Calculated properties

Crystal & Symmetry & Case & Functional & Remark & Result \\
\hline
RbNaNb2Se4 & P63/mmc & - & r2SCAN+rVV10 & - & average volume per atom 21.9 A^3/atom \\
Ca2CuO3 & Immm & - & r2SCAN+U & - & B$_0$ 125 GPa \\
C14 Laves phase TmRe$_2$ & - & - & isotropic Eliashberg theory in r2SCAN & - & superconducting critical temperature T$_c$ (isotropic Migdal–Eliashberg, r2SCAN) 3.5 K \\
CrHfSbO$_6$ & P$\bar{3}$1c, trigonal & temperature: 300 & DFT-HSE06 & without scattering by spins & κ$_L$ along the highest-κ$_L$ direction (BTE, HSE06, 300 K) 20.10 W m⁻¹ K⁻¹; κ$_L$,avg (300 K, isotopically pure, BTE, HSE06) 20.21 W m⁻¹ K⁻¹; HSE06 lattice thermal conductivity in the a direction at 300 K from the phonon BTE 20.10 W m⁻¹ K⁻¹; BTE-calculated LTC along the b axis at 300 K using HSE06 20.10 W m⁻¹ K⁻¹; c-axis lattice thermal conductivity at 300 K from the Boltzmann transport equation with HSE06 19.95 W m⁻¹ K⁻¹ \\
Ti3SnO8 & P-4m2 & - & r2SCAN+U & - & modulus of elasticity in shear 57 GPa; Young's modulus E 156 GPa \\
GaGe$_2$Si$_4$As & C2/m, monoclinic & - & DFT-HSE06 & - & calculated bandgap energy 0.38 eV \\
Lu$_2$GaSi & Amm2, orthorhombic & - & DFT-r2SCAN & - & modulus of elasticity in shear 67 GPa; Young's modulus E 160 GPa \\
scandium pyrosilicate (Sc$_2$Si$_2$O$_7$) & P4$_3$2$_1$2, tetragonal & gap: G0W0 & G₀W₀@r2SCAN & - & calculated E$_g$^dir (G0W0, no excitonic effects) 7.87 eV \\
ScTiNbB$_6$ & P6$_3$/mmc, hexagonal & - & DFT-r2SCAN & - & density ρ 5.05 g/cm3; energy relative to competing phases 10 meV/atom; E$_{coh}$ per atom 6.80 eV atom⁻¹; Fermi-level density of states 0.12 per eV per atom \\
TaWO3F3 & R3m & - & r2SCAN, from the Fermi surface & - & average Drude plasma frequency 2.61 eV \\
Cu$_2$MgZrO$_4$ & C2/m, monoclinic & - & DFT-r2SCAN & - & total magnetic moment per atom 0.00 Bohr magnetons per atom \\
Cs$_{10}$Hf$_5$O$_2$F$_{30}$ & C2/m, monoclinic & - & DFT-HSE06 & - & calculated bandgap energy 5.62 eV \\